When Y$_2$PtAs$_2$ (Ibam) is calculated with r²SCAN, the magnetization M is 0.00 μB/atom.
When CsAgFeCrV2O9 (P21/m) is calculated with r2SCAN+U, the shear modulus is 22 GPa and the elastic modulus is 56 GPa.